{"formula": "Cu2Al3", "sg": "P-3m1", "case": "Rh substituting for Cu, 1 in 18", "xc": "r2SCAN+rVV10", "substitution energy [eV]": -2.66}
{"formula": "Rh6BaSi4", "sg": "P-6m2, No. 187", "case": "Ge dopant on a Si site (9-fold site), 1/12 substitution", "xc": "PBEsol", "substitution energy [eV]": 1.00}
{"formula": "rocksalt YN", "case": "As dopant on a N site, 1/27 substitution", "xc": "PET-OMat-S (machine-learned potential)", "substitution energy [eV]": 3.07}
{"formula": "MoNbTa2S8", "sg": "Pmm2, No. 25", "case": "Te dopant on a S site (next to 2 Mo and 1 Ta), 1/16 substitution", "xc": "PET-OMAD-S (machine-learned potential)", "remark": "doubtful: it includes the strain energy of another functional's geometry", "substitution energy [eV]": 1.02}
{"formula": "Pd5Mn2Mg", "sg": "C2/m, No. 12", "case": "Cd dopant on a Pd site (next to 2 Mg, 4 Mn and 6 Pd), 1/20 substitution", "xc": "BEEF-vdW", "remark": "doubtful: it includes the strain energy of another functional's geometry", "substitution energy [eV]": 0.61}
{"formula": "Cu3Ag17", "sg": "P1, No. 1", "case": "Cd dopant on an Ag site (site 13 of 17), 1/34 substitution", "xc": "LDA", "remark": "doubtful: it includes the strain energy of another functional's geometry", "substitution energy [eV]": -0.25}
{"formula": "Ni3PtCo3Fe", "sg": "R-3m, No. 166", "case": "Zn dopant on a Fe site, 1/4 substitution", "xc": "MACE-MPA-0 (machine-learned potential)", "substitution energy [eV]": -0.19}
{"formula": "Ga3In3N2As4", "sg": "Cm, No. 8", "case": "C dopant on a N site, 1/6 substitution", "xc": "HSE06", "remark": "doubtful: the cell isn't fully relaxed", "substitution energy [eV]": 2.00}
{"formula": "AlIn3N3As", "sg": "Pm, No. 6", "case": "Te dopant on an As site, 1/4 substitution", "xc": "HSE06", "substitution energy [eV]": 0.62}
{"formula": "Sn2Pb4S3Se3", "sg": "P1, No. 1", "case": "Ge dopant on a Pb site (site 4 of 4), 1/8 substitution", "xc": "HSE06", "remark": "doubtful: it includes the strain energy of another functional's geometry", "substitution energy [eV]": 0.98}
{"formula": "IrNb", "sg": "Pmma, No. 51", "case": "vanadium dopant on a Nb site (site 2 of 2), 1/12 substitution", "xc": "HSE06", "substitution energy [eV]": 0.20}
{"formula": "Ga2Ti4CN", "sg": "P-3m1, No. 164", "case": "vanadium dopant on a Ti site (next to 3 C), 1/16 substitution", "xc": "PBEsol", "substitution energy [eV]": 0.43}
{"formula": "Ti3Cu2Al", "sg": "P4/mmm", "case": "Co substituting for Cu, 1 in 8", "xc": "MACE-MPA-0 (machine-learned potential)", "substitution energy [eV]": -0.41}
{"formula": "L12 Cu3Au", "sg": "Pm-3m, No. 221", "case": "Pt dopant on an Au site, 1/8 substitution", "xc": "PBEsol", "remark": "doubtful", "substitution energy [eV]": -0.59}
{"formula": "Pt4Ca3Si2", "sg": "C2/m, No. 12", "case": "Ga dopant on a Si site, 1/6 substitution", "xc": "HSE06", "substitution energy [eV]": 0.24}
{"formula": "antiferrodistortive TiSrO3", "case": "As dopant on a Ti site, 1/8 substitution", "xc": "HSE06", "remark": "doubtful: it includes the strain energy of another functional's geometry", "substitution energy [eV]": 7.54}
{"formula": "CoTa2", "sg": "I4/mcm, No. 140", "case": "Cd dopant on a Co site, 1/8 substitution", "xc": "HSE06", "substitution energy [eV]": 2.20}
{"formula": "orthorhombic Al6Mn", "case": "Cd dopant on a Mn site, 1/6 substitution", "xc": "HSE06", "substitution energy [eV]": 1.69}
{"formula": "Zn2Si3O8", "sg": "C2/m", "case": "S substituting for O (site 1 of 4), 1 in 24", "xc": "r²SCAN", "substitution energy [eV]": 3.30}
{"formula": "Pd7MgSb2As2", "sg": "C2/m, No. 12", "case": "Pb dopant on an As site, 1/8 substitution", "xc": "TM", "remark": "doubtful: it includes the strain energy of another functional's geometry", "substitution energy [eV]": 0.87}
{"formula": "Sn6GaIn8", "sg": "R-3, No. 148", "case": "Si dopant on an In site (13-fold site), 1/16 substitution", "xc": "r²SCAN", "remark": "doubtful: it includes the strain energy of another functional's geometry", "substitution energy [eV]": 1.00}
{"formula": "Si", "sg": "Ia-3, No. 206", "case": "Ru at a substitutional site, 1/64 substitution", "xc": "PBEsol", "substitution energy [eV]": 0.07}
{"formula": "Ir", "case": "Er at a substitutional site, 1/27 substitution", "xc": "PBEsol", "substitution energy [eV]": -0.29}
{"formula": "wurtzite-stannite SnHgAg2Se4", "case": "Bi dopant on an Ag site, 1/8 substitution", "xc": "mBEEF", "remark": "doubtful: it includes the strain energy of another functional's geometry", "substitution energy [eV]": 1.08}
{"formula": "GaCsSe2", "sg": "C2/c, No. 15", "case": "Sn dopant on a Ga site, 1/8 substitution", "xc": "WC", "remark": "doubtful: it includes the strain energy of another functional's geometry", "substitution energy [eV]": 1.40}
{"formula": "AlIn3Sb4", "sg": "R3m, No. 160", "case": "Te dopant on a Sb site (site 4 of 4), 1/16 substitution", "xc": "HSE06", "remark": "doubtful: it includes the strain energy of another functional's geometry", "substitution energy [eV]": 0.37}
{"formula": "rhombohedral perovskite GaLaO3", "case": "Ag dopant on a Ga site, 1/8 substitution", "xc": "PBEsol", "substitution energy [eV]": 6.05}
{"formula": "CuNi4Ta", "sg": "F-43m, No. 216", "case": "Fe dopant on a Ni site, 1/16 substitution", "xc": "SevenNet-0 (machine-learned potential)", "substitution energy [eV]": 0.36}
{"formula": "2H-WS2", "sg": "P63/mmc", "case": "Te substituting for W, 1 in 8", "xc": "PET-OMat-S+D3(BJ) (machine-learned potential)", "substitution energy [eV]": 5.88}
{"formula": "SrO6Cl2", "sg": "Fdd2, No. 43", "case": "Br dopant on a Cl site, 1/8 substitution", "xc": "r2SCAN+D4", "remark": "doubtful: it includes the strain energy of another functional's geometry", "substitution energy [eV]": 0.37}
{"formula": "VNb3Ti4N8", "sg": "Cm, No. 8", "case": "Mo dopant on a Ti site (site 3 of 4), 1/12 substitution", "xc": "r²SCAN", "substitution energy [eV]": 3.36}
{"formula": "Ni2ZrSi2", "sg": "I4/mmm, No. 139", "case": "Co dopant on a Si site, 1/10 substitution", "xc": "r2SCAN+rVV10", "substitution energy [eV]": 2.44}